## Fe₇GaAl₄ in P3̄m1, no. 164, (101̄0) facet, 3.5-Å-thick slab
PET-OMat-S (machine-learned potential) results
γ_surf: 2.13 J m-2

## La2HfZrPt2 in Ibam, (001) surface, 7.0 Å film
r2SCAN meta-GGA results
γ_surf: 1.39 J m-2

## Zr₂TiGa₂ in P4/mbm, no. 127, (100) facet, 3.5-Å-thick slab
BEEF-vdW results
remark: doubtful: it includes the strain energy of another functional's geometry
γ_surf: 2.03 J m-2

## Hf₄GePN₂ in P6̄m2, no. 187, (112̄0) facet, 8.2-Å-thick slab
PET-MAD-S 1.6 (machine-learned potential) results
γ_surf: 2.04 J m-2

## Fe2CuAl3 in P4/mmm, (110) surface, 4.1 Å film
r2SCAN meta-GGA results
γ_surf: 1.41 J m-2

## Ga₂Al₃PAs₄ in R3m, no. 160, (112̄0) facet, 4.0-Å-thick slab
HSE06 hybrid DFT results
γ_surf: 0.61 J m-2

## Pt2PdB in Cmcm, (100) surface, 5.1 Å film
DFT-LDA results
remark: doubtful: it includes the strain energy of another functional's geometry
γ_surf: 2.27 J m-2

## ZrAu3 in Pmmn, (100) surface, 4.8 Å film
GGA-PBEsol results
γ_surf: 1.28 J m-2

## KH2N in P21212, (100) surface, 9.2 Å film
GGA-PBEsol results
γ_surf: 0.19 J m-2

## Ga₃AlAs₃Sb in R3m, no. 160, (112̄0) facet, 4.1-Å-thick slab
SevenNet-0 (machine-learned potential) results
γ_surf: 0.38 J m-2

## AgCu₃ in P4/mmm, no. 123, (110) facet, 9.5-Å-thick slab
GGA-PBEsol results
γ_surf: 1.50 J m-2

## HfTa₅Mo₆ in Immm, no. 71, (001) facet, 20.4-Å-thick slab
PET-MAD-S 1.6 (machine-learned potential) results
γ_surf: 2.92 J m-2